According to GGA-PBEsol, HfZr2TiSi4 [Pm, monoclinic] (remark: doubtful: it includes the strain energy of another functional's geometry) has a ΔHf of -0.94 eV per atom. According to RPBE, ZrSnO4 [I41/a, tetragonal] (remark: doubtful: it includes the strain energy of another functional's geometry) has a ΔHf of -2.28 eV per atom. According to MACE-MPA-0+D3(BJ) (machine-learned potential), skippenite (Bi2Se2Te) [R-3m, rhombohedral] has a ΔHf of -0.36 eV per atom. As measured, Bi2Se2Te (R-3m) has a formation enthalpy of -128 kJ/mol. At the r2SCAN+D3(BJ) level, Al3InAs2Sb2 [Fmm2, orthorhombic] (remark: doubtful: it includes the strain energy of another functional's geometry) shows a ΔHf of -0.34 eV per atom. At the LAK level, gamma-SnF2 [P41212] (remark: doubtful: it includes the strain energy of another functional's geometry) shows a ΔHf of -2.57 eV per atom. As measured, SnF2 (monoclinic, C2/c) has a formation enthalpy of -649 kJ/mol. At the PBE+D3(BJ) level, a sheet of VS2 [P-3m1] (1 layer) shows a ΔHf of -0.87 eV per atom. At the MACE-MPA-0 (machine-learned potential) level, In5P2AsSb2 [R3m, rhombohedral] shows a ΔHf of -0.15 eV per atom. At the SevenNet-0+D3(BJ) (machine-learned potential) level, Ta3NbAs4O20 [Pm, monoclinic] shows a ΔHf of -2.01 eV per atom. According to MACE-MPA-0+D3(BJ) (machine-learned potential), La2YLuO6 [P3m1, trigonal] has a ΔHf of -3.70 eV per atom. At the DFT-LDA level, SbI3Cl7F [P1, triclinic] (remark: doubtful: it includes the strain energy of another functional's geometry) shows a ΔHf of -0.85 eV per atom. At the rev-vdW-DF2 level, a two-dimensional structure of SnBiSbTe4 [P21/m, monoclinic] (1-layer slab) shows a ΔHf of -0.16 eV per atom. At the GGA-PBE level, Ni2GeSi [P21/m, monoclinic] (remark: doubtful: it includes the strain energy of another functional's geometry) shows a ΔHf of -0.38 eV per atom. According to optB88-vdW, Ba2LaRuO6 [R-3] has a ΔHf of -2.79 eV per atom. According to GGA-PBEsol, InGaBi2 [P3m1, trigonal] has a ΔHf of 0.09 eV per atom. According to PET-OMAD-S+D3(BJ) (machine-learned potential), a sheet of Sb2SeTe2 [R3m] (1 layer) has a ΔHf of -0.01 eV per atom. At the PET-OMAD-S (machine-learned potential) level, Na2S [Pnma, orthorhombic] shows a ΔHf of -1.04 eV per atom. When Na2S (cubic, Fm-3m) is measured, the formation enthalpy is -372 kJ/mol (298 K). According to DFT-LDA, In2SeS [R3m, rhombohedral] (remark: doubtful: it includes the strain energy of another functional's geometry) has a ΔHf of -0.55 eV per atom. At the GGA-PBE level, InGaScAlO6 [R3, rhombohedral] shows a ΔHf of -2.42 eV per atom. At the WC level, MgGeTi2O6 [R3, rhombohedral] (remark: doubtful: it includes the strain energy of another functional's geometry) shows a ΔHf of -2.62 eV per atom. At the r²SCAN level, BN [Fmm2, orthorhombic] (remark: doubtful: it includes the strain energy of another functional's geometry) shows a ΔHf of -1.37 eV per atom. Experiment gives BN (hexagonal (graphite-like), P63/mmc) a formation enthalpy of -254 kJ/mol. At the PET-MAD-S 1.6 (machine-learned potential) level, a sheet of HfZrTaSe6 [P312] (1 layer) (remark: doubtful: it includes the strain energy of another functional's geometry) shows a ΔHf of -1.29 eV per atom. According to MS2, Cu3Zn2Pd [P-3m1, trigonal] has a ΔHf of -0.17 eV per atom. At the revPBE level, Ga2AlN3 [Imm2, orthorhombic] (remark: doubtful: it includes the strain energy of another functional's geometry) shows a ΔHf of -0.56 eV per atom. According to r²SCAN, Al5Ga3Te3Se3S2 [Pm] (remark: doubtful: it includes the strain energy of another functional's geometry) has a ΔHf of -0.68 eV per atom. At the PBE+D3(BJ) level, HfTaS2Se2 [Pm] shows a ΔHf of -1.22 eV per atom. At the GGA-PBEsol level, Sc2O3 [R-3c, rhombohedral] shows a ΔHf of -3.63 eV per atom. Experimentally, Sc2O3 (Ia-3) has a formation enthalpy of -1909.9 kJ/mol (298 K). According to MACE-MPA-0+D3(BJ) (machine-learned potential), HfCl4 [P2/c, monoclinic] has a ΔHf of -2.07 eV per atom. When it is measured, the formation enthalpy is -237 kcal/mol (298 K). At the SevenNet-0+D3(BJ) (machine-learned potential) level, thortveitite (Sc2Si2O7) [C2/m] shows a ΔHf of -3.27 eV per atom. At the r2SCAN+rVV10 level, Sr2TiRuO6 [P4/mmm] (remark: doubtful: it includes the strain energy of another functional's geometry) shows a ΔHf of -2.85 eV per atom. At the PET-OMat-S (machine-learned potential) level, Cd2Zn5STe6 [R3m, rhombohedral] shows a ΔHf of -0.46 eV per atom. According to MACE-MPA-0 (machine-learned potential), Li5LaSi4 [P4/m, tetragonal] has a ΔHf of -0.11 eV per atom. At the GGA-PBE level, SnGeSb2TeSe4 [Cm, monoclinic] shows a ΔHf of -0.22 eV per atom.